Calculated properties

Q: What does r2SCAN+rVV10 give for a-(SnO2)0.528(ZnO)0.228(WO3)0.207(Ga2O3)0.036 (remark: a learned potential made the glass)?
A: The harmonic heat capacity (500 K) is 0.440 J/(g K) and the harmonic heat capacity (600 K) is 0.456 J/(g K).

Q: What does r2SCAN+rVV10 give for a-(Al2O3)0.336(B2O3)0.303(MgO)0.361 (remark: a learned potential made the glass)?
A: The harmonic heat capacity (500 K) is 1.10 J/(g K) and the harmonic heat capacity (600 K) is 1.17 J/(g K).

Q: What does r2SCAN+rVV10 give for a-As50Sb14Se36 (remark: a learned potential made the glass)?
A: The harmonic heat capacity (500 K) is 0.296 J/(g K) and the harmonic heat capacity (600 K) is 0.297 J/(g K).

Task: estimate the r2SCAN+rVV10 result for a-Ge5Te10Se85 (remark: a learned potential made the glass).
Answer: harmonic heat capacity (500 K) 0.294 J/(g K) and harmonic heat capacity (600 K) 0.295 J/(g K)

Q: What does r2SCAN+rVV10 give for a-Ag5Ge23As35Se37 (remark: a learned potential made the glass)?
A: The harmonic heat capacity (100 K) is 0.222 J/(g K), the harmonic heat capacity (150 K) is 0.267 J/(g K), the harmonic heat capacity (200 K) is 0.288 J/(g K), the harmonic heat capacity (250 K) is 0.299 J/(g K), the harmonic heat capacity (300 K) is 0.306 J/(g K) and the harmonic heat capacity (400 K) is 0.312 J/(g K).

Q: What does r2SCAN+rVV10 give for a-Si0.79Al0.21O1.111N0.523 (remark: a learned potential made the glass)?
A: The harmonic heat capacity (500 K) is 0.974 J/(g K) and the harmonic heat capacity (600 K) is 1.04 J/(g K).

Task: estimate the r2SCAN+rVV10 result for a-Ag20Ge19Si11S50 (remark: a learned potential made the glass).
Answer: harmonic heat capacity (500 K) 0.439 J/(g K) and harmonic heat capacity (600 K) 0.444 J/(g K)

Task: estimate the r2SCAN result for Fe70Co18B12 amorphous alloy (remark: a learned potential made the glass).
Answer: harmonic heat capacity (100 K) 0.233 J/(g K), harmonic heat capacity (150 K) 0.327 J/(g K), harmonic heat capacity (200 K) 0.381 J/(g K), harmonic heat capacity (250 K) 0.412 J/(g K), harmonic heat capacity (300 K) 0.432 J/(g K) and harmonic heat capacity (400 K) 0.455 J/(g K)

Q: What does r2SCAN+rVV10 give for a-Ge38.1Sb9.52Te52.38 (remark: a learned potential made the glass)?
A: The harmonic heat capacity (100 K) is 0.189 J/(g K), the harmonic heat capacity (150 K) is 0.211 J/(g K), the harmonic heat capacity (200 K) is 0.221 J/(g K), the harmonic heat capacity (250 K) is 0.226 J/(g K), the harmonic heat capacity (300 K) is 0.228 J/(g K) and the harmonic heat capacity (400 K) is 0.231 J/(g K).

Task: estimate the r2SCAN+rVV10 result for a-Si62N38 (at.%, mass density 2.332 g cm⁻³) (remark: a learned potential made the glass).
Answer: harmonic heat capacity (100 K) 0.221 J/(g K), harmonic heat capacity (150 K) 0.388 J/(g K), harmonic heat capacity (200 K) 0.527 J/(g K), harmonic heat capacity (250 K) 0.638 J/(g K), harmonic heat capacity (300 K) 0.725 J/(g K) and harmonic heat capacity (400 K) 0.845 J/(g K)

Q: What does r2SCAN+rVV10 give for a-In12Ge17Te71 (remark: a learned potential made the glass)?
A: The harmonic heat capacity (100 K) is 0.174 J/(g K), the harmonic heat capacity (150 K) is 0.194 J/(g K), the harmonic heat capacity (200 K) is 0.202 J/(g K), the harmonic heat capacity (250 K) is 0.206 J/(g K), the harmonic heat capacity (300 K) is 0.208 J/(g K) and the harmonic heat capacity (400 K) is 0.211 J/(g K).

Task: estimate the r2SCAN+rVV10 result for a-Si47Te27Se26 (remark: a learned potential made the glass).
Answer: harmonic heat capacity (100 K) 0.201 J/(g K), harmonic heat capacity (150 K) 0.253 J/(g K), harmonic heat capacity (200 K) 0.288 J/(g K), harmonic heat capacity (250 K) 0.310 J/(g K), harmonic heat capacity (300 K) 0.324 J/(g K) and harmonic heat capacity (400 K) 0.341 J/(g K)